Calculated properties

Task: estimate the DFT (r2SCAN) result for tetragonal TlPb4Se5 (I4/m).
Answer: formation enthalpy -0.59 eV/atom

Q: What does DFT (r2SCAN) give for Ruddlesden-Popper Sr3Cr2O7?
A: The formation enthalpy is -2.75 eV/atom.